Simulation summary

According to rev-vdW-DF2 on r2SCAN+rVV10 geometries, the reaction B-O + H2O → B-OH + H-O of one molecule with one B-O bond in borophosphosilicate glass with three B and two P to 14 Si (modelled as Si28B6P4O75) (at the bond with the lowest transition state found) (remark: barely checked against measurements; the glass is a bond-switching model; probably about 0.2 eV too low, to judge by coupled cluster on molecules) has an activation energy relative to the molecule's lowest-energy state next to the bond of 0.77 eV.

At the rev-vdW-DF2//r2SCAN+rVV10 level, the reaction S-H* + SiMe3(NMe2) → S-SiMe3* + HNMe2 (first ligand exchange) on zinc-blende ZnS(110), with one H2S for each top Zn, a third of them split into SH and H (slab model with a 1.22 nm² lateral cell) (remark: r2SCAN+rVV10 missed its lab check on barriers; a barrierless path may exist; a higher saddle may lie on the way; a lower path may exist; the reference surface relaxed to a lower form; the saddle covers only a later part of the step) shows an E_act, measured from the start of the reaction coordinate of 2.70 eV, an energy of the transition state above the separated reactants of 1.83 eV, an Ea,rev (from adsorbed products) of 0.96 eV and an overall energy barrier including desorption (largest rise from any state to a later one) of 2.70 eV.

At the optB88-vdW//r2SCAN+rVV10 level, the reaction GeCl4 → GeCl3* + Cl* on bare Si(100) slab with buckled Si–Si dimers in p(2×2) periodicity (1.18 nm² of surface per supercell) (remark: r2SCAN+rVV10 missed its lab check on barriers; a lower path may exist; a lower, reacted state exists) shows a surface reaction barrier starting from the adsorbed state of 0.11 eV.

According to RPBE//r2SCAN+rVV10, the reaction SiCl3CH3(g) → SiCl2CH3* + Cl* (dissociative adsorption) at two neighbouring atoms of a step's edge (bare Si and bare Si) on 4H-SiC(000-1) with single-bilayer steps and hydrogen passivation everywhere but the reaction site (slab model with a 2.62 nm² lateral cell) (remark: r2SCAN+rVV10 missed its lab check on barriers; a barrierless path may exist; a higher saddle may lie on the way; a spin crossing wasn't calculated; a structure isn't fully relaxed; its electronic state is in doubt) has a barrier height referenced to the adsorbed state of 0.56 eV, an energy of the transition state above the separated reactants of 0.71 eV and an overall barrier height, largest energy difference between any state and a later, higher one of 0.71 eV.

According to rev-vdW-DF2//r2SCAN+rVV10, the etch step *RuO2 + *Cl → RuO2Cl(g) (the Ru is an adatom, and takes Cl from the terrace) on Ru(0001) with 1.0 Cl per nm² on its terrace (1.01 nm² cell) (remark: not checked against measurements; a structure isn't fully relaxed; its electronic state is in doubt) has a transition-state energy relative to the initial state of the path of 1.07 eV and a reverse activation barrier relative to the adsorbed products of 0.15 eV.

At the ωB97M-V//r2SCAN+rVV10 level, the reaction O-H* + SiHCl3 → O-SiCl3* + H2 on methylated a-SiO2 (SiOCH model) with 2.8 Si-CH3 and 1.4 OH per nm² (1.45 nm² of surface per supercell) (remark: r2SCAN+rVV10 missed its lab check on barriers; one patch of a glass that a learned potential made; the slab may have a lower form) shows a surface reaction barrier starting from the adsorbed state of 1.77 eV and a saddle-point energy relative to the isolated reactants of 1.23 eV.

At the rev-vdW-DF2//r2SCAN+rVV10 level, the reaction H2 → H* + H* (on the surface's metal atoms) on bare cubic TaN(100), distorted (1.54 nm² of surface per supercell) (remark: r2SCAN+rVV10 missed its lab check on barriers; a structure isn't fully relaxed; its electronic state is in doubt; the ideal slab's distortion is peculiar to this cell) shows a surface reaction barrier starting from the adsorbed state of 0.38 eV and a saddle-point energy relative to the isolated reactants of 0.30 eV.

At the HSE06-D3(BJ)//r2SCAN+rVV10 level, the reaction SiH2Cl2(g) → SiH2Cl* + Cl* (dissociative adsorption) at two neighbouring rebonded atoms at a step's foot (bare Ge and bare Ge) on otherwise H-covered Si(001)-2×1 with rebonded SB steps (4.73 nm² cell) (remark: r2SCAN+rVV10 missed its lab check on barriers) shows a barrier height referenced to the adsorbed state of 0.17 eV, an energy of the transition state above the separated reactants of -0.43 eV and a reverse reaction barrier of 1.67 eV.

At the rev-vdW-DF2//r2SCAN+rVV10 level, the reaction O-H* + MoOF4 → O-MoF4(OH)* on amorphous Ta2O5 with 4.7 OH/nm² (1.27 nm² of surface per supercell) (remark: r2SCAN+rVV10 missed its lab check on barriers; a lower path may exist; a proton moves first, over the path's highest saddle; includes a surface proton's move; one patch of a glass that a learned potential made; other bonds change too; the slab has a lower form) shows a surface reaction barrier starting from the adsorbed state of 0.31 eV.

At the HSE06-D3(BJ)//r2SCAN+rVV10 level, the reaction Br* + H* → HBr(g) (recombinative desorption) at two neighbouring top atoms (Ge-Br and Ge-H) on H-terminated Ge(111) except at the reaction site (slab model with a 1.25 nm² lateral cell) (remark: r2SCAN+rVV10 missed its lab check on barriers; no saddle was found) shows an activation energy of 2.65 eV.

According to RPBE//r2SCAN+rVV10, the ligand transfer F* + BCl3 → Cl* + BFCl2, which hands Cl to a top In atom (originally bonded to 3 O and 3 F) on surface-fluorinated bixbyite In2O3(111) (F coverage: 3.4 atoms/nm²) (periodic surface cell, 1.78 nm² in area) (remark: r2SCAN+rVV10 missed its lab check on barriers; a higher saddle may lie on the way; a lower path may exist; the barrier may be largely the molecule's release from another site) has an E(TS) − E(adsorbed state) of 1.42 eV, a ΔETS (relative to the separated reactants) of 0.91 eV, a reverse activation barrier relative to the adsorbed products of 1.47 eV and an overall barrier including desorption (largest rise from any state to a later one) of 1.42 eV.

According to r2SCAN+rVV10, the reaction O-H* + GaEt3 → O-GaEt2* + C2H6 (first ligand exchange) on hydroxylated α-Al2O3(0001) surface (15.3 bridging OH nm⁻²) (slab model with a 1.37 nm² lateral cell) (remark: this method missed its lab check on barriers; a higher saddle may lie on the way; a lower path may exist) has a barrier height referenced to the adsorbed state of 1.30 eV, an energy of the transition state above the separated reactants of 0.02 eV, an Ea,rev (from adsorbed products) of 1.96 eV and an overall energy barrier including desorption (largest rise from any state to a later one) of 1.30 eV.

According to rev-vdW-DF2//r2SCAN+rVV10, the etch step *CoBr + *Br → CoBr2(g) (the Co is an adatom, and takes Br from the terrace) on Co(0001) with 1.2 Br per nm² on its terrace (0.84 nm² cell) (remark: not checked against measurements; a higher saddle may lie on the way; the saddle may be that of another motion) has an activation energy of 0.08 eV and a reverse activation barrier relative to the adsorbed products of 0.03 eV.

According to r2SCAN+rVV10, the reaction AcOH → OAc* + H* (by O-H scission; AcOH = acetic acid) on amorphous TiO2 with 4.1 OH/nm² (1.46 nm² of surface per supercell) (remark: this method missed its lab check on barriers; one patch of a glass that a learned potential made) has a surface reaction barrier starting from the adsorbed state of 0.19 eV and a saddle-point energy relative to the isolated reactants of -1.16 eV.

At the r2SCAN+rVV10 level, the reaction (O)2Hf(C5H5)(NMe2)* + H2O → (O)2Hf(C5H5)(OH)* + HNMe2 (co-reactant's ligand exchange; following O-H* + HfCp(NMe2)3 → O-Hf(C5H5)(NMe2)2* + HNMe2 and then O-H* + O-Hf(C5H5)(NMe2)2* → (O)2Hf(C5H5)(NMe2)* + HNMe2; the grafted Hf is bonded to three O of the surface) on hydroxylated m-HfO2(-111) with 2.3 terminal and 2.3 bridging OH groups per nm² (slab model with a 1.31 nm² lateral cell) (remark: this method missed its lab check on barriers; the barrier may be largely the molecule's release from another site) shows a barrier height referenced to the adsorbed state of 0.87 eV, an energy of the transition state above the separated reactants of -0.42 eV, an Ea,rev (from adsorbed products) of 1.45 eV and an overall energy barrier including desorption (largest rise from any state to a later one) of 1.29 eV.

At the r2SCAN+rVV10 level, the reaction Si-C + HF → Si-F + H-C of one molecule with one Si-C bond in amorphous SiCN:H with a hydrogen content of 21 at.% (simulation cell Si46N32C26H28) (at the bond giving the lowest saddle point located) (remark: barely checked against measurements; the glass is a bond-switching model; this glass's gap and easiest reactions may be those of defects; probably about 0.2 eV too low, to judge by coupled cluster on molecules) shows an activation energy relative to the molecule's lowest-energy state next to the bond of 0.30 eV.

According to RPBE//r2SCAN+rVV10, the reaction SiH3* + H* → SiH2* + H2(g) (elimination from an adsorbed fragment; the group's H leaves with the other site's H) at two bonded surface atoms (Ga-H and N-SiH3) on otherwise clean GaN(10-10) surface (slab model with a 1.32 nm² lateral cell) (remark: not checked against measurements) has an activation energy of 1.96 eV, an Ea,rev (from adsorbed products) of 0.05 eV and an overall energy barrier including desorption (largest rise from any state to a later one) of 1.96 eV.

At the RPBE//r2SCAN+rVV10 level, the etch step PF3(g) → F (on 3 Sr and 1 Ti) + PF2 (on 1 O and 2 Sr) (PF3 breaking its P-F bond) on bare (001) face of tetragonal-phase SrTiO3, terminated by a SrO plane (periodic surface cell, 1.21 nm² in area) (remark: not checked against measurements; the path starts from an adduct; the saddle covers only a later part of the step; the saddle may be that of another motion) shows a transition-state energy relative to the initial state of the path of -0.32 eV, a ΔETS (relative to the separated reactants) of -2.36 eV and a maximum energy climb along the reaction path, from any state to a later one of 0.00 eV.

At the r2SCAN+rVV10 level, the reaction [C4H9S]* + Ru(EtCp)2 → EtCp* + [C4H9S]Ru(EtCp) (Ru(EtCp)2 = bis(ethylcyclopentadienyl)ruthenium) at a full inhibitor layer of butanethiol (bound by BuSH → C4H9S* + ½ H2; 5.6 per nm²) on TiN(100) (clean surface) (1.78 nm² of surface per supercell) (remark: not checked against measurements; from a constrained structure, not a true saddle; its electronic state is in doubt; the reference layer relaxed to a lower form) shows a surface reaction barrier starting from the adsorbed state of 7.73 eV.

According to r2SCAN+rVV10, the etch step (*N)SiF3 + H2O(g) → *NH + SiF3(OH)(g) (H2O breaking the last Si-N back bond; once the site has reacted with 2 HF) on F/NH-terminated a-Si3N4 (4.3 F/nm², 4.3 NH/nm²) (four-coordinate Si site, Si-F = 1.57/1.57/1.58 Å and Si-N = 1.68 Å in the initial state, 1.68 Å bond dissociates, 1.16 nm² periodic cell) (remark: this method missed its lab check on barriers; a higher saddle may lie on the way; its edge-sharing tetrahedra may be unusually reactive; one patch of a glass that a learned potential made; one site of one small amorphous model; the reference surface relaxed to a lower form; the surface is metastable, as it has a lower form) has an E_act (adsorbed reactants → TS) of 1.33 eV, a ΔETS vs. isolated reactants of 0.63 eV and an Ea,rev (from adsorbed products) of 1.15 eV.

At the optB88-vdW//r2SCAN+rVV10 level, the reaction C6H6N* + H2O → aniline + OH* at a full inhibitor layer of aniline (bound by aniline → C6H6N* + ½ H2; 5.4 per nm²) on clean copper (111) surface (1.48 nm² of surface per supercell) (remark: r2SCAN+rVV10 missed its lab check on layers' densities and losses; the reference surface relaxed to a lower form) shows a surface reaction barrier starting from the adsorbed state of 0.24 eV, a saddle-point energy relative to the isolated reactants of 0.20 eV, a final-state energy with products adsorbed, relative to reactants at infinite separation of 0.00 eV, a reaction energy from the separated reactants to the separated products of 0.34 eV, a ΔE_rxn (separated reactants → separated products, surface annealed) of 0.17 eV and a product desorption energy of 0.33 eV.

At the HSE06-D3(BJ)//r2SCAN+rVV10 level, the etch step CH3Cl(g) → CH3 (on 1 O) + Cl (on 1 Sn) (CH3Cl breaking its C-Cl bond) on clean rutile SnO2(110) surface (simulation box with 1.29 nm² in-plane area) (remark: not checked against measurements; sensitive to the slab's thickness) shows an E_act (adsorbed reactants → TS) of 1.31 eV, a ΔETS vs. isolated reactants of 0.33 eV and an activation energy of the reverse reaction of 2.56 eV.

According to rev-vdW-DF2//r2SCAN+rVV10, the reaction TiCl4 → TiCl3* + Cl* (dissociative adsorption) on adsorbate-free Rh(111) (slab model with a 0.99 nm² lateral cell) (remark: r2SCAN+rVV10 missed its lab check on barriers; its electronic state is in doubt; r2SCAN+rVV10's magnetism here may be an artefact) has a barrier height referenced to the adsorbed state of 0.14 eV, an energy of the transition state above the separated reactants of -2.20 eV, a reverse reaction barrier of 0.23 eV and an overall barrier height, largest energy difference between any state and a later, higher one of 0.14 eV.

According to r2SCAN+rVV10, the reaction Ge (adatom) + Al (top layer) → Ge (top layer) + Al (adatom) (an adatom's exchange into the top layer) on unpassivated clean AlN(11-20) surface (slab model with a 1.07 nm² lateral cell) (remark: not checked against measurements; a higher saddle may lie on the way) has an activation energy of 2.63 eV and a reverse reaction barrier of 1.45 eV.

At the r2SCAN+rVV10 level, the ligand transfer F* + SiCl4 → Cl* + SiFCl3, which hands Cl to a top Zr atom (originally bonded to 6 F) on β-phase ZrF4(-111) (periodic surface cell, 1.80 nm² in area) (remark: this method missed its lab check on barriers) shows an E(TS) − E(adsorbed state) of 0.97 eV, a ΔETS (relative to the separated reactants) of 0.42 eV, a reverse activation barrier relative to the adsorbed products of 1.10 eV and an overall barrier including desorption (largest rise from any state to a later one) of 0.97 eV.